Simulation summary

Compound, Space group, System, Functional, Remark, Result
amorphous indium gallium zinc oxide with an atomic ratio of In:Ga:Zn = 2:1:1, -, "O atom (bonded to 3 In and 1 Ga at 1.94 to 2.33 Å), defect-free, quenched sample 2", r2SCAN with semicore states, such values missed their lab check; a learned potential made the glass, ¹⁷O NMR quadrupolar coupling parameter C_Q -1.39 MHz
"InGaZnO4 (amorphous, quench rate = 3 K/ps)", -, "O atom (bonded to 1 In, 2 Ga and 1 Zn; 3.78 Å from the defect) at an O vacancy holding two H (charge +2; as one H on metal and a hydroxyl; the missing O was bonded to 3 Ga; nearest metals Ga at 1.6 Å, Ga at 2.1 Å, Ga at 2.7 Å, Ga at 2.9 Å and In at 3.4 Å)", HSE06 on r2SCAN geometries, such values missed their lab check; a learned potential made the glass; includes a lasting rearrangement of the glass, ¹⁷O NMR quadrupolar coupling parameter C_Q -2.94 MHz
LaF3 surface with (0001) orientation, -, "reaction La(acac)2* + F* + Sn(acac)2(g) → La(acac)3* + SnF(acac)(g) at a top La atom (originally bonded to 9 F), 1.33 nm² cell", r2SCAN+rVV10, not checked against measurements; a state may be metastable, ΔE_uptake of the ligand 0.27 eV
methylated amorphous SiO2 with 2.8 Si-CH3/nm² and 1.4 OH/nm² (model of SiOCH), -, "full inhibitor layer of aniline (bound by aniline → C6H6N* + H*, opening a bond of the surface), 1.45 nm² cell, 4.1 molecules per nm²", rev-vdW-DF2//r2SCAN+rVV10, r2SCAN+rVV10 missed its lab check on layers' densities and losses; one patch of a glass that a learned potential made; sensitive to the site; the layer with a gap isn't in its best packing; the slab may have a lower form; this layer may not form, reaction energy of re-inserting the least stable molecule into the layer -0.52 eV
gas-phase oxidative addition CoCp(CO) + H2O → CoHCp(OH)(CO), -, -, transition-state theory with Eckart tunneling on PW6B95-D3(BJ)//ωB97X-D3(BJ), "the same calculation in ωB97M-V missed its lab check on rates; needs a change of spin, so may be far slower; may be far slower at low pressure", "log10 k_HPL (singlet pathway, T = 100 °C, k in cm³/molecule/s) -30.6; log10 k_HPL (singlet pathway, T = 200 °C, k in cm³/molecule/s) -27.2; log10 k_HPL (singlet pathway, T = 300 °C, k in cm³/molecule/s) -24.9; log10 k_HPL (singlet pathway, T = 400 °C, k in cm³/molecule/s) -23.3"
hydrogen transfer from CH2OH* to the Sc/Si-terminated ScSi(010) surface (c < a < b axis convention) to give CHOH* and H*, -, -, harmonic transition-state theory on r2SCAN+rVV10//rev-vdW-DF2, the same calculation in rev-vdW-DF2 missed its lab check on barriers, "200 °C forward rate constant, log10(k/s⁻¹) -5.3; 300 °C forward rate constant, log10(k/s⁻¹) -2.2; 400 °C forward rate constant, log10(k/s⁻¹) 0.0; log10 of the reverse rate coefficient in s⁻¹ per surface site at 300 °C, for unit coverages of the reacting species 4.0"
"θ-TaN(0001), with a full layer of NH in the places of the next N", -, "butanethiol adsorbed, 0.89 nm² cell", rev-vdW-DF2//r2SCAN+rVV10, not checked against measurements; a structure isn't fully relaxed; its electronic state is in doubt, E_ads of the molecule (negative = bound) -0.53 eV
"Pca2₁ Hf0.5Zr0.5O2 with 6.25% Sc on cation sites, compensated by vacancies on 1.56% of O sites", -, "(111) film at -2% biaxial strain, one quasi-random Hf15Zr15Sc2O63 cell, uniform polarization reversal with the polar and spacer layers swapping roles", HSE06 on r2SCAN+rVV10 geometries, not checked against measurements, "energy barrier to polarisation reversal, ΔE_b 45.1 meV per formula unit"
"I⁻ formation from gaseous CBrI3 by electron-induced ion-pair dissociation, leaving CBrI2⁺", -, -, B2GP-PLYP-D3(BJ)//ωB97X-D3(BJ), not checked against measurements, thermodynamic energy threshold E_thr at 0 K 6.23 eV
gas-phase ion-pair formation e⁻ + Ir(hfac)(C2H4)2 → Ir(C2H4)2⁺ + hfac⁻ + e⁻, -, hfac: hexafluoroacetylacetonato, ωB97M-V//ωB97X-D3(BJ), not checked against measurements; a ground state's spin is unsure, thermodynamic energy threshold E_thr at 0 K 7.59 eV
a single Cu adatom on one layer of pseudomorphic Rh on Ir(111), -, -, transition-state theory on RPBE with r2SCAN+rVV10's prefactor, "not checked against measurements; the added element's arrangement is assumed; only a scale, as the barrier is under 3 kT", site-to-site jump frequency per path along the easiest direction at 250 °C 1.9e+11 s⁻¹; site-to-site jump frequency per path along the easiest direction at 400 °C 3.2e+11 s⁻¹
2H-WSe2, P63/mmc, "C on W's site, in the growth that favours it most, with chemical potentials relative to the elements of 0 eV for C and -1.83 eV for W", r2SCAN+rVV10 with HSE06 band edges, the defect may not keep this charge in a larger cell; an unsure finite-size correction; not checked against measurements, defect formation energy at the valence band maximum (q = -4) 10.95 eV
gaseous GaMe(OAc), -, name: (acetato)(methyl)gallium, binary-encounter-Bethe (BEB) theory on Hartree-Fock orbitals with an ωB97M-V threshold, not checked against measurements, "electron-impact ionization rate constant (Maxwellian EEDF, T_e = 2 eV) 4.1e-16 m³/s; electron-impact ionization rate constant (Maxwellian EEDF, T_e = 3 eV) 2.5e-15 m³/s; electron-impact ionization rate constant (Maxwellian EEDF, T_e = 5 eV) 1.5e-14 m³/s; electron-impact ionization rate constant (Maxwellian EEDF, T_e = 10 eV) 7.8e-14 m³/s"
amorphous indium gallium zinc oxide with an atomic ratio of In:Ga:Zn = 1:4:1, -, "O atom (bonded to 3 Ga at 1.85 to 1.97 Å), defect-free, quenched sample 2", DFT (r2SCAN), such values missed their lab check; a learned potential made the glass, ¹⁷O NMR quadrupolar coupling parameter C_Q 5.55 MHz; EFG asymmetry parameter η 0.51
conversion of CuI(g) and CH3(g) into Cu(g) and CH3I(g) via abstraction, -, -, transition-state theory with Eckart tunneling on CCSD(T)//ωB97X-D3(BJ), "not checked against measurements; its basis overbinds saddles with such heavy atoms, so the barrier is probably too low", base-10 logarithm of the limiting high-pressure rate constant k_∞ in cm³ molecule⁻¹ s⁻¹ at 100 °C -17.2; base-10 logarithm of the limiting high-pressure rate constant k_∞ in cm³ molecule⁻¹ s⁻¹ at 200 °C -16.2; base-10 logarithm of the limiting high-pressure rate constant k_∞ in cm³ molecule⁻¹ s⁻¹ at 300 °C -15.6; base-10 logarithm of the limiting high-pressure rate constant k_∞ in cm³ molecule⁻¹ s⁻¹ at 400 °C -15.1
"clean Si(001)-2×1, strained by +1.5% in its plane", -, "reaction Al (adatom) + Si (top layer) → Al (top layer) + Si (adatom) (an adatom's exchange into the top layer), 2.44 nm² cell", RPBE//r2SCAN+rVV10, not checked against measurements; a bare dimer is flat rather than buckled in some state; on this stretched face a flat dimer may be lower, E_rxn 0.46 eV; ΔE_r (product at best site found) 0.17 eV